Simulation summary

At the r2SCAN level, CrMn3N (space group Pmn21) shows a density of electronic states at εF of 0.55 per eV per atom.
At the r2SCAN level, Sc3Ag2Ga4 (space group C2/m) shows a C46 of -2.9 GPa.
According to r2SCAN, Ga7Sn (space group I4/mmm) has a (ρλ)_max (worst transport axis) of 7.58 ×10⁻¹⁶ Ω m².
According to r2SCAN, antimony-121 Mössbauer spectra of FeSb3(PO4)6 (space group R3) has a mean isomer shift δ with respect to InSb of 9.80 mm/s.